DFT results

GW (G₀W₀@r2SCAN) predicts that rhombohedral K2Pt(IO3)6 [#148] has a theoretical smallest direct gap of 4.51 eV, a QP renormalization factor Z_VBM of 0.75, a Z factor at the conduction band edge of 0.77, a theoretical electronic band gap E_g with SOC included of 4.34 eV and a theoretical lowest direct energy gap with spin–orbit effects of 4.38 eV. r²SCAN predicts that hexagonal Mg15Cu [#187] has an unscreened intraband plasma energy of 6.06 eV, a lowest bare plasma energy over all polarisations of 5.94 eV, a lowest plasmon energy of 11.03 eV, a localized surface plasmon resonance quality factor −ε_1/ε_2 at 633 nm of 3.3, a solar absorptance of an opaque sample of 12 % and a daylight transmittance of a 10 nm film of 23 %.